Simulation summary

Within r2SCAN on r2SCAN+rVV10 geometries, an O atom (in C2H7OSi; bonded to H and Si; accepting an H bond from O, donating an H bond to O) of the adsorbed product of the step O-SiMe2(NMe2)* + H2O → O-SiMe2(OH)* + HNMe2 (earlier: SiMe2(NMe2)2 binds at O-H and loses NMe2 as HNMe2) on (101)-oriented α-cristobalite SiO2 with a single-silanol surface concentration of 4.9 × 10¹⁴ cm⁻² (adsorbate coverage of 0.61 per nm²) (remark: the product may have lower forms) is found to have an O Bader charge (ground state) of -1.46 e, an O Bader charge (core-hole state, incl. hole charge) of -0.86 e and a Bader electrons gained by the adsorbate upon core-hole creation (overestimates the charge transfer) of 0.13.
An O atom (in C5HF6O2; bonded to C, and to Hf of the surface; one of 2 alike) of reacted hexafluoroacetylacetone (enol) (split into C5HF6O2 (on Hf) and H (on O)) on bare (-111) surface of monoclinic HfO2 (adsorbate coverage of 0.76 per nm²) was studied in r2SCAN on r2SCAN+rVV10 geometries (remark: other products may be lower; less sure, as electrons probably drifted into a level that the hole pulls down), where its O Bader charge (core-hole state, incl. hole charge) equals -0.73 e and its Bader electrons gained by the adsorbate upon core-hole creation (overestimates the charge transfer) equals 0.20.